## AlBN2 (P3m1, No. 156), (0001)-plane biaxial strain: +1.5%
DFT-LDA results
volume: 8 Å³/atom

## ZrNiCuIn intermetallic (F-43m, No. 216)
RPA@r2SCAN results
E_f: -0.4 eV/atom

## AlB3Sb4 (R3m, No. 160)
PET-OMat-S (machine-learned potential) results
volume: 21 Å³/atom

## CsRbSb2O5 (P1, No. 1), lattice fixed to that of CsRbBi2O5
WC results
remark: doubtful
hole conductivity effective mass (directional harmonic mean): 3.606 m0

## SnAg2SbBi2 (Cm)
r2SCAN meta-GGA results
bulk modulus K: 62 GPa

## WNi5Al4 (P4/mmm), +3% biaxial strain in the (001) plane
PET-MAD-S 1.6 (machine-learned potential) results
ΔE vs. the undeformed cell: 11.34 meV per atom
direction-averaged in-plane stress σip (positive for tension): 5.195 GPa

## C5H5FBrN (P21/m)
rVV10 results
lowest optical phonon frequency at Γ (imaginary shown as negative): 39.92 1/cm

## Ti4Mo3 intermetallic (C2/m, No. 12), (100)-plane biaxial strain: +1.5%
SevenNet-l3i5 (machine-learned potential) results
ΔE vs. the undeformed cell: 2.638 meV per atom
direction-averaged in-plane stress σip (positive for tension): 1.691 GPa

## Hf2VSe4Te2 (C2/m, No. 12), at 6 GPa
rev-vdW-DF2 results
average DOS within approximately ±0.2 eV of the Fermi level: 0.506 states/eV per atom
spin polarization near EF: 47.20 %
largest on-site spin moment: 1.259 μB

## Sc2Cu2Al intermetallic (P4/mbm, No. 127)
DFT (PBEsol) results
E_f: -0.4 eV/atom

## A15 V3Pt
revTPSS results
average DOS within approximately ±0.2 eV of the Fermi level: 1.440 states/eV per atom

## WPd6Ga intermetallic (P4/mmm, No. 123)
DFT-LDA results
average DOS within approximately ±0.2 eV of the Fermi level: 0.718 states/eV per atom